ThNiBC (space group #129) was studied in r²SCAN, where its D_calc equals 9.85 g/cm^3, its energy above the convex hull of competing phases equals -47 meV atom⁻¹, its cohesive energy equals 6.67 eV/atom and its density of states at the Fermi level equals 0.39 per eV per atom.
Measurements on LaP (Fm-3m) find a density of 5.22 g/cm³ and a cohesive energy of 1050 kJ/mol (heats of formation). Within r2SCAN+rVV10, rock salt LaP (space group #225) is found to have a D_calc of 5.09 g/cm^3 and a cohesive energy of 5.71 eV/atom.
As measured, TlBr (CsCl type, Pm-3m) has a cohesive energy of 2.389 eV per atom. As measured, TlBr (Pm-3m) has a density of 7.6 g/cm³. rock salt TlBr was studied in r²SCAN, where its D_calc equals 6.32 g/cm^3, its energy above the convex hull of competing phases equals -179 meV atom⁻¹ and its cohesive energy equals 2.68 eV/atom.
Ti2Cd (space group #139) was studied in GGA-PBE, where its D_calc equals 6.23 g/cm^3, its energy above the convex hull of competing phases equals -35 meV atom⁻¹, its cohesive energy equals 3.85 eV/atom and its density of states at the Fermi level equals 0.67 per eV per atom.
Within BEEF-vdW, DyGa3 (space group #221) is found to have a D_calc of 7.75 g/cm^3 and a density of states at the Fermi level of 0.45 per eV per atom.
Within r²SCAN, ZrAu3 (space group #59) is found to have a D_calc of 15.51 g/cm^3, an energy above the convex hull of competing phases of -19 meV atom⁻¹, a cohesive energy of 4.54 eV/atom and a density of states at the Fermi level of 0.49 per eV per atom.
ThInPo (space group I4/mmm) was studied in GGA-PBEsol, where its D_calc equals 10.31 g/cm^3 and its density of states at the Fermi level equals 0.60 per eV per atom.
SrAlGe (space group P-6m2) was studied in GGA-PBE, where its D_calc equals 4.03 g/cm^3, its energy above the convex hull of competing phases equals -5 meV atom⁻¹, its cohesive energy equals 3.39 eV/atom and its density of states at the Fermi level equals 0.43 per eV per atom.
Within r2SCAN+rVV10, PbHfF8 (space group #65) is found to have a D_calc of 6.63 g/cm^3, an energy above the convex hull of competing phases of 90 meV atom⁻¹ and a cohesive energy of 4.71 eV/atom.
Within r2SCAN+rVV10, Cd3Te2Cl2 (space group #199) is found to have a D_calc of 5.55 g/cm^3, an energy above the convex hull of competing phases of 75 meV atom⁻¹ and a cohesive energy of 2.49 eV/atom.
Within r2SCAN+rVV10, Cs2TeF6 (space group #159) is found to have a D_calc of 4.57 g/cm^3, an energy above the convex hull of competing phases of -15 meV atom⁻¹ and a cohesive energy of 3.75 eV/atom.
SmPdIn (space group #189) was studied in r²SCAN, where its D_calc equals 9.10 g/cm^3, its energy above the convex hull of competing phases equals -42 meV atom⁻¹ and its density of states at the Fermi level equals 0.90 per eV per atom.
Within GGA-PBE, Ba3Mg4Si4 (space group #139) is found to have a D_calc of 3.56 g/cm^3, an energy above the convex hull of competing phases of 3 meV atom⁻¹, a cohesive energy of 3.09 eV/atom and a density of states at the Fermi level of 0.13 per eV per atom.
Within r²SCAN, KTcO4 (space group Pnma) is found to have a D_calc of 3.33 g/cm^3, an energy above the convex hull of competing phases of 18 meV atom⁻¹ and a cohesive energy of 4.90 eV/atom.
Measurements on InCl3 (C2/m) find a density of 3.46 g/cm³ (298 K) and a cohesive energy of 2.92 eV per atom (heats of formation). InCl3 (space group #167) was studied in r2SCAN+rVV10, where its D_calc equals 3.82 g/cm^3, its energy above the convex hull of competing phases equals 59 meV atom⁻¹ and its cohesive energy equals 3.05 eV/atom.
Within r²SCAN, CuAl2-type FeSn2 is found to have a D_calc of 8.45 g/cm^3, an energy above the convex hull of competing phases of 124 meV atom⁻¹, a cohesive energy of 3.60 eV/atom and a density of states at the Fermi level of 0.18 per eV per atom.
Within r2SCAN+rVV10, ordered ZnTe0.2Se0.8 (space group #160) is found to have a D_calc of 5.44 g/cm^3, an energy above the convex hull of competing phases of 19 meV atom⁻¹ and a cohesive energy of 2.92 eV/atom.
Within r²SCAN, La2Rh2In (space group #127) is found to have a D_calc of 8.50 g/cm^3, an energy above the convex hull of competing phases of 37 meV atom⁻¹, a cohesive energy of 5.01 eV/atom and a density of states at the Fermi level of 0.56 per eV per atom.
SrZnCl4 (space group #88) was studied in r2SCAN+rVV10, where its D_calc equals 3.28 g/cm^3, its energy above the convex hull of competing phases equals -9 meV atom⁻¹ and its cohesive energy equals 3.67 eV/atom.
Tl2HgSnTe4 (space group #121) was studied in GGA-PBEsol, where its D_calc equals 8.26 g/cm^3 and its density of states at the Fermi level equals 0.04 per eV per atom.
Within r2SCAN+rVV10, LiCuTe (space group #186) is found to have a D_calc of 5.92 g/cm^3 and a cohesive energy of 3.34 eV/atom.
K2Pd3As (space group #194) was studied in r²SCAN, where its D_calc equals 6.45 g/cm^3, its energy above the convex hull of competing phases equals 140 meV atom⁻¹, its cohesive energy equals 3.01 eV/atom and its density of states at the Fermi level equals 0.37 per eV per atom.
Within r2SCAN+rVV10, Rb3BrCl2 (space group #123) is found to have a D_calc of 3.65 g/cm^3, an energy above the convex hull of competing phases of 5 meV atom⁻¹ and a cohesive energy of 3.28 eV/atom.
CdGaAlTe4 (space group #82) was studied in r2SCAN+rVV10, where its D_calc equals 5.36 g/cm^3, its energy above the convex hull of competing phases equals 18 meV atom⁻¹ and its cohesive energy equals 3.07 eV/atom.